First-principles data

compound	symmetry	system	theory	remark	result
Ta2PdS6	C2/m	Ta vacancy, in the growth that favours it most	r²SCAN+rVV10 with HSE06 band edges	-	formation energy in the +3 charge state with the Fermi level at the valence band maximum 3.31 eV; formation energy in the +2 charge state with the Fermi level at the valence band maximum 3.30 eV; formation energy in the +1 charge state with the Fermi level at the valence band maximum 2.88 eV; formation energy in the 0 charge state with the Fermi level at the valence band maximum 3.01 eV; formation energy in the -1 charge state with the Fermi level at the valence band maximum 3.15 eV; formation energy in the -2 charge state with the Fermi level at the valence band maximum 4.12 eV
MnO<sub>8</sub>S<sub>2</sub>Sr (10-11)	R-3	O termination above a half-occupied layer of Mn and O, from the bulk band edges	HSE	-	VBM depth below vacuum 7.9 eV
Mg<sub>2</sub>S<sub>2</sub>SeZn	Cmc2<sub>1</sub>	Va<sub>Zn</sub> center	r²SCAN with HSE06 band edges	-	unpaired-electron count n<sub>unp</sub> at a net charge of +2 0.00; unpaired-electron count n<sub>unp</sub> at a net charge of 0 0.00; unpaired-electron count n<sub>unp</sub> at a net charge of -1 1; unpaired-electron count n<sub>unp</sub> at a net charge of -2 0.00
N<sub>5</sub>Ta<sub>4</sub>	I4/m	dilute Pt solute	r²SCAN	it replaces N	solution enthalpy at the solid solubility limit 3.42 eV; volume change of the host lattice 7.9 Å³ per solute atom